Calculated properties

crystal	symmetry	case	functional	remark	average DOS within approximately ±0.4 eV of the Fermi level [states/eV per atom]
La-Pd-In compound La₂Pd₂In	P4/mbm, No. 127	La_Pd⁰ defect, simulation box of 30 atoms	r2SCAN	-	0.674
lanthanum copper oxide La₄Cu₂O	I4/mmm, No. 139	F_O defect, substitution level 1/5	vdW-DF-C09	-	0.811
AlB₅P₅As	Pm, No. 6	V_P⁰ defect (site 3 of 5), simulation box of 24 atoms	PBEsol	doubtful: the cell, or its vacuum, may be too small for this result	0.126
Y-Sc-Al compound YSc₂Al	P4mm, No. 99	In_Al defect, substitution level 1/8	r2SCAN	-	1.137
rock salt zirconium carbide	Fm3̄m, No. 225	-	LDA	-	0.161
MgZr4InC2	P-6m2	Zn substituting for In, 1 in 4	HISS	-	0.404
Ti-Pt compound Ti₃Pt₅	P4/mmm, No. 123	-	rSCAN	-	0.536
TiRh3	Pm-3m	Sr substituting for Rh, 1 in 24	r2SCAN+SOC	-	0.795